Simulation summary

| Formula | Symmetry | Case | Functional | Remark | Result |
|---|---|---|---|---|---|
| shorted FeCAP made of (001)-oriented Pca21 Hf₀.₅Zr₀.₅O₂ and (100)-oriented, oxygen-terminated IrO₂ electrodes | - | 8 cation planes thick, ordered alloy, rutile IrO2 strained to fit the film, abrupt single-domain model, polarization counted from cubic fluorite, with 1/2 O added and 1/2 H added for each outermost cation at its top interface, at the bottom electrode | TASK on r²SCAN+rVV10 geometries | the same calculation in r2SCAN+rVV10 missed its lab check; sensitive to spin; includes any change in the interface's bonding | electron barrier with polarization pointing away from the electrode minus that with it pointing toward the electrode 2.12 eV |
| a-Ga-Zn-O (cation ratio Ga:Zn = 5:1) | - | O atom (bonded to 3 Ga; 3.47 Å from the defect) at an O vacancy holding two H (charge 0; as two H on metals; the missing O was bonded to 2 Ga and 1 Zn; nearest metals Ga at 1.7 Å, Ga at 1.9 Å, Zn at 2.0 Å, Ga at 3.0 Å and Ga at 3.2 Å) | LAK on r²SCAN geometries | such values missed their lab check; a learned potential made the glass | NQCC C_Q for ¹⁷O 4.53 MHz |
| amino-functionalized (001) facet of monoclinic-phase HfO₂, carrying 3.8 NH₂ bridges and 3.8 OH bridges per nm² | - | surface Hf atom (bonded to 5 O and N, and to O of the adsorbate; 1.2 Å below the adsorbate-free surface's top heavy atom) beside intact adsorbed MeOH, at a coverage of 0.95/nm² | r²SCAN on r²SCAN+rVV10 geometries | the surface is metastable, as it has a lower form | Bader atomic charge q(Hf) in the electronic ground state 2.61 e; net Bader charge of the core-ionized hafnium atom, core-hole charge included 2.75 e |
| diamond cubic Si | Fd-3m | sulfur-fluorine pair (S_Si–Fᵢ), overall spin moment 0 μB when the defect charge is +1, 1 μB when it is 0 | r²SCAN | it has rearranged away from the named sites; depends on the cell's size; such energies were too low in their lab check | E_opt (vertical), electron photoionization to the conduction band from charge 0 0.05 eV; photon energy of vertical emission on hole capture at charge 0, if radiative 0.72 eV; E_abs for hole photoemission to the valence band from q = +1 (vertical) 0.75 eV |
| H in a subsurface interstitial site of stepped Rh(211) | - | H in its lowest-energy position at 2.15–4.3 Å depth, 1.4 atoms nm⁻² | rev-vdW-DF2 | this method missed its lab check on pure metals | ΔE vs. H(ads) 0.93 eV |
| single W adatom on monolayer WS₂ under 1.5% of biaxial tension | - | - | transition-state theory on PBEsol with r²SCAN+rVV10's prefactor | the same calculation in r2SCAN+rVV10 missed its lab check on barriers; a closer site of lower spin may have been missed; the adatom is metastable, as it's lower once it enters or rearranges the surface | site-to-site jump frequency per path along the easiest direction at 25 °C 140 s⁻¹; site-to-site jump frequency per path along the easiest direction at 100 °C 18000 s⁻¹; site-to-site jump frequency per path along the easiest direction at 250 °C 4.9e+06 s⁻¹; site-to-site jump frequency per path along the easiest direction at 400 °C 1.1e+08 s⁻¹ |
| gaseous SbCl2(NHtBu) | - | name: (tert-butylamido)dichloroantimony | G0W0@ωB97X-D3(BJ)//ωB97X-D3(BJ) | not checked against measurements | EB of occupied level 2 (numbered from the HOMO, degenerate levels grouped) 10.1 eV; EB of occupied level 3 (numbered from the HOMO, degenerate levels grouped) 11.2 eV; EB of occupied level 4 (numbered from the HOMO, degenerate levels grouped) 11.5 eV; EB of occupied level 5 (numbered from the HOMO, degenerate levels grouped) 11.6 eV; EB of occupied level 6 (numbered from the HOMO, degenerate levels grouped) 12.1 eV; EB of occupied level 7 (numbered from the HOMO, degenerate levels grouped) 12.4 eV |
| the reaction Ni(iPr-amd)2* → Ni(CH3CH(CH2)NC(CH3)NCH(CH3)CH3)(iPr-amd)* + H* on Al/Ni-terminated NiAl(110) precovered with 2.4 CH3 per nm² | - | 1.64 nm² cell, iPr-amd: N,N'-diisopropylacetamidinate | RPBE//rev-vdW-DF2 | the clean surface was searched harder than the layer; DFT didn't follow the whole path; it binds differently on the clean surface | ETS(covered) − ETS(clean), both relative to the gas phase 0.07 eV |